DFT results

- Ag at the coincidence interface of Rh(111) with Si-terminated 3C-SiC(111), one solute atom per 0.75 nm², matched at 4:3 surface cells, rotated by 30°, SiC strained by 0.7% and 0.7%: r²SCAN (remark: not checked against measurements; an idealized interface, with no sites tried inside the SiC) segregation energy at the most stable site, relative to a substitutional site in bulk Rh (negative = favorable segregation) -0.37 eV
- Ag segregated at the Σ9 (221)[11̄0] symmetric tilt grain boundary in fcc Rh, solute on the Rh site 3.6 Å away from the interface plane, boundary area of 0.87 nm² per solute atom: r²SCAN (remark: this method missed its lab check) energy of the segregated solute minus that of the solute on a substitutional site in bulk Rh -0.16 eV
- Nb at the Rh(111)/β-Si₃N₄(0001) coincidence interface, solute on the most compressed Rh site, one per 1.56 nm², 25:3 cell match, 30° rotation, Si₃N₄ strain 2% and 2%: r²SCAN (remark: not checked against measurements; an idealized interface, with no sites tried inside the Si3N4) energy of the segregated solute minus that of the solute on a substitutional site in bulk Rh -0.11 eV
- chromium at the coincidence-lattice interface of rhodium (111) with the oxygen-terminated (0001) face of α-quartz SiO₂, most stable interstitial site, one solute atom per 0.81 nm², matched at 13:4 surface cells, rotated by 13.9°, SiO₂ strained by -1.5% and -1.5%: r²SCAN (remark: not checked against measurements; an idealized interface, with no sites tried inside the SiO2) energy of the segregated solute minus that of the solute on a substitutional site in bulk Rh -0.97 eV
- Pd at the Rh/TiN coincidence phase boundary with (111) planes facing each other and Ti-terminated TiN, interfacial solute density of one atom per 1.00 nm², 16:13 surface cells in coincidence at 13.9°, TiN side strained by -0.4% and -0.4%: PBEsol (remark: not checked against measurements; an idealized interface, with no sites tried inside the TiN) segregation energy at the most stable site, relative to a substitutional site in bulk Rh (negative = favorable segregation) -0.14 eV